Computed values

crystal, symmetry, system, theory, remark, result
rhombohedral ScBi2AlO6, R3, -, r2SCAN, doubtful, hole mass (harmonic mean over directions) 1.075 m_e
monoclinic YScO3 (yttrium scandate), P2/m, +1% biaxial strain in the (001) plane, PBE, -, longest distance from O to its first shell of neighbours 2.897 Å; strain normal to the (001) plane -1.014 %